1. orthorhombic Fe2KS3 (Cmcm, no. 63): DFT (r2SCAN) energy separation to the next valence band of the same spin 0.00 eV
2. Sr2Ir2In3 (C2/m): DFT (r2SCAN) DOS at E_F 0.37 per eV per atom